At the r2SCAN+U level, K3MoO4 (Pmn21) shows a NN Mo–O separation of 1.83 Å and a NN K–O separation of 2.53 Å.

At the r2SCAN+rVV10 level, NbAsO4 (P-1) shows a NN As–O separation of 1.74 Å and a NN Nb–O separation of 1.91 Å.

At the r2SCAN meta-GGA level, LaRuIrGa2 (I-4m2) shows a NN Ir–Ga separation of 2.47 Å, a NN Ru–Ga separation of 2.47 Å and a NN La–Ru separation of 3.27 Å.

At the r2SCAN+U level, CeY3B4O12 (R32) shows a NN B–O separation of 1.37 Å, a NN Y–O separation of 2.24 Å and a NN Ce–O separation of 2.49 Å.

According to r2SCAN meta-GGA, La3Rh7Cu2 (R-3m) has a NN Rh–Cu separation of 2.57 Å, a Rh–Rh nearest-neighbor distance of 2.66 Å, a NN La–Rh separation of 3.07 Å and a NN La–Cu separation of 3.09 Å.

At the r2SCAN+rVV10 level, C15H17BrO3S (P-1) shows a NN C–H separation of 1.08 Å, a NN C–O separation of 1.36 Å, a C–C nearest-neighbor distance of 1.37 Å, a NN O–S separation of 1.45 Å and a NN C–Br separation of 1.91 Å.

According to r2SCAN meta-GGA, CuNaPO4 (P21/c) has a NN P–O separation of 1.53 Å, a NN Cu–O separation of 1.91 Å and a NN Na–O separation of 2.32 Å.

At the r2SCAN meta-GGA level, Rb2Mg3O4 (C2/c) shows a NN Mg–O separation of 1.97 Å and a NN Rb–O separation of 2.81 Å.